DFT results

According to transition-state theory on rev-vdW-DF2//r2SCAN+rVV10 (no better than guessing on published processes), the initial uptake of bis(ethylcyclopentadienyl)ruthenium after the inhibitor pyridine (100 Pa; a layer with a one-molecule gap in each cell wherever it stays) on bare Mo(110) vs. methylated a-SiO2 as a SiOCH model (2.8 nm⁻² Si-CH3, 1.4 nm⁻² OH) (precursor at 10 Pa) (remark: this method missed its lab check on sticking probabilities; first steps on ideal surfaces, not a film's selectivity; one patch of a glass that a learned potential made; the limits are for a further step that takes 1 s or no time; the slab may have a lower form; this approach missed its lab check on selectivity; uptake on Mo(110) may be too high; uptake on SiOCH may be too high) has a lower limit of log10 of the uptake rate on Mo(110) over that on SiOCH (150 °C) of 12.6 and a upper limit of log10 of the uptake rate on Mo(110) over that on SiOCH (150 °C) of 15.6.